First-principles data

1. Sn4Se2TeS (C2/m): HSE06 (remark: doubtful: it includes the strain energy of another functional's geometry) ΔH_mix relative to Sn2SeTe (R-3m) and Sn2SeS (R-3m) 14.34 meV atom⁻¹